formula; case; method; remark; ΦBn = EC(oxide) − EF(metal) [eV]
TiN/a-ZrO₂/TiN metal–insulator–metal (MIM) stack with (001) electrode faces; interface 2; GGA-PBEsol; "one small model of the interface; the same calculation in HSE06 failed its lab check"; 0.54